DFT results

InSbGeTe4 in R3m
functional: r2SCAN
remark: doubtful: the gap is so narrow that the bands may be inverted
effective mass of electrons: 0.17 mₑ